Simulation summary

According to ωB97M-V//ωB97X-D3(BJ), the gas-phase oxidative addition of H2O to IrCl(CO)2 to form IrH(OH)Cl(CO)2 (remark: this method missed its lab check on transition metals' reaction enthalpies) has a reaction enthalpy at 298 K of -42.8 kJ/mol, a Gibbs energy of reaction at 100 °C and 1 bar of 15.8 kJ/mol, a Gibbs energy of reaction at 200 °C and 1 bar of 31.4 kJ/mol, a Gibbs energy of reaction at 300 °C and 1 bar of 46.8 kJ/mol and a Gibbs energy of reaction at 400 °C and 1 bar of 61.9 kJ/mol.
At the r2SCAN+rVV10 level, a freestanding (-111)-oriented monoclinic Hf0.5Zr0.5O2 (P21/c) thin film with a thickness of 5 cation layers (Hf and Zr in alternate planes, 2×1 cell, bare) (remark: not checked against measurements) shows a mean bond length in cation layer 1 (counted from the surface, mean of both faces) of 2.115 Å, a mean bond length in cation layer 2 (counted from the surface, mean of both faces) of 2.135 Å and a mean bond length in cation layer 3 (counted from the surface, mean of both faces) of 2.133 Å.
According to PBEsol + Landauer transport, the junction of (110)-oriented bcc V with (111)-oriented fcc Cu (listed from the bottom up, matched at 5:6 surface cells, strained by up to 1.9%, each crystal's close-packed rows turned from the last one's by 19°) (remark: the same calculation in r2SCAN missed its lab check; an idealized interface; its magnetic state is unsure) has a specific resistance of one spin channel alone (spin up) of 1.70 fΩ m² and a specific resistance of one spin channel alone (spin down) of 1.70 fΩ m².
At the HSE06 on r2SCAN geometries level, an O atom (bonded to 2 In, 1 Ga and 1 Zn; to 1 In, 1 Ga and 1 Zn without the defect; 2.61 Å from the defect) at an O vacancy holding two H (charge 0; as two H on metals; the missing O was bonded to 3 In and 1 Zn; nearest metals Zn at 2.1 Å, In at 2.2 Å, In at 2.3 Å, In at 2.5 Å and Zn at 3.1 Å) in amorphous In-Ga-Zn-O (In:Ga:Zn = 4:2:3) (remark: such values missed their lab check; a learned potential made the glass) shows a quadrupole coupling C_Q of ¹⁷O of 2.27 MHz.